Computed values

We ran AM05 on Sr$_{3}$Zr$_{2}$TiO$_{9}$ [Cmmm] (shear strain of +0.75% between the [010] and [100] directions) (remark: doubtful: the cell may not be fully relaxed) and found that its calculated VBM–CBM gap is 2.50 eV.